Simulation summary

| Compound | Space group | Case | Method | Remark | Defect concentration at which κ_latt(300 K) is 10% below its defect-free value [cm^-3] | Defect concentration at which κ_latt(300 K) is 50% below its defect-free value [cm^-3] |
|---|---|---|---|---|---|---|
| β-Si3N4 | P63/m | Mg on Si's site, charge -2, no free-carrier scattering, averaged over directions | PBEsol (partly with r2SCAN force constants) + T-matrix and Boltzmann transport | the same calculation in r2SCAN missed its lab check on dopants that give free carriers; the defect's scattering is probably a little low; this method makes the pure crystal's conductivity far too high; a defect's relative effect may be much too large | 7.6e+18 | 1.2e+20 |